Calculated properties

formula  space group  case  functional  remark  result  expt.
Cs2KCrBr6  Fm-3m  -  PBEsol  -  largest spin moment on one atom 2.841 μB; Poisson's ratio (Hill average) 0.309; longitudinal speed of sound in a polycrystal 2.596 km/s; transverse speed of sound in a polycrystal 1.365 km/s; elastic Debye temperature 140.0 K  -
Sc5CoAg4  P4/mmm  (101) face, 9.6 Å slab  BEEF-vdW  -  density of states within about 0.2 eV of the Fermi level 1.072 states/eV per atom; spin polarisation near the Fermi level 8.75 %; largest spin moment on one atom 0.643 μB  -
zinc-blende AlAs  F-43m  (110) surface, 8.0 Å film  SCAN  -  ionization energy 5.6 eV  AlAs (F-43m): ionisation energy 6 eV
Ca2RhGeSn  C2/m  (010) face, 8.8 Å slab  r2SCAN  -  density of states within about 0.2 eV of the Fermi level 0.479 states/eV per atom  -
ordered Sc0.75Al0.25N  P-43m  -  r2SCAN  -  volume 13 Å³ per atom  -
Ti4Fe5Al  P4/mmm  V_Al[0] center, 40-atom supercell, elemental reference states  PBEsol  -  formation energy 4.7 eV  -
Mg6Pd2Zn  P-3m1  -  PBEsol  -  density of states within about 0.2 eV of the Fermi level 0.274 states/eV per atom; shear modulus (Hill average) 27.79 GPa; Young's modulus (Hill average) 72.94 GPa; elastic constant C11 123.9 GPa; elastic constant C12 52.23 GPa; elastic constant C13 26.61 GPa  -
Hf10MoGe5  Pm  middle pair  PBEsol  doubtful  interaction energy of the pair (negative for attraction) 0.083 eV  -
CoAu3Al6  P3m1  Cu substituting for Au (next to 7 Al), 1 in 12  BEEF-vdW  -  substitution energy 0.3 eV  -
Zr2Ag4Zn3  Fmmm  (001) face, 20.1 Å slab  r2SCAN  -  density of states within about 0.2 eV of the Fermi level 0.538 states/eV per atom  -
ordered Cd0.4Zn0.6Se  I-4m2  (100) face, 8.2 Å slab  r2SCAN  -  electron affinity 3.9 eV  -
karrooite (MgTi2O5)  Cmcm  Ir_Mg center, substitution level 1/6  MS-B86bl  -  computed widest gap near the Fermi level 1.665 eV; computed gap between filled and empty levels 0.000 eV  undoped MgTi2O5 (pseudobrookite, Cmcm): band gap 3.4 eV